Simulation summary

* GaMn$_4$Zn$_3$ (No. 229): r2SCAN volume 14.3 Å³ per atom
* CaGe$_2$Hf (No. 62): r2SCAN volume 23.4 Å³ per atom
* InP$_5$Zn$_4$ (No. 29): r2SCAN+rVV10 volume 18.2 Å³ per atom
* Ge$_2$NbTi$_3$ (No. 38): r2SCAN volume 16.4 Å³ per atom
* Zr7C2 (R3m): r2SCAN volume 19.5 Å³ per atom
* orthorhombic ErFe4Si2 (Pnnm), nonmagnetic calculation: r2SCAN volume 12.8 Å³ per atom
* Ge$_2$KLiNa$_2$Si$_2$ (No. 62): r2SCAN volume 24.8 Å³ per atom
* Ni3Cr2O6 (C2/m): r2SCAN+U volume 9.7 Å³ per atom
* Al$_2$Mn$_4$SiV$_5$ (No. 164): r2SCAN volume 13.2 Å³ per atom
* Cr$_4$Si$_3$ (No. 33): r2SCAN volume 12.2 Å³ per atom
* Ba$_2$Te$_5$Ti$_2$ (No. 19): r2SCAN volume 34.6 Å³ per atom
* ScWAs3 (C2/m): r2SCAN+rVV10 volume 19.0 Å³ per atom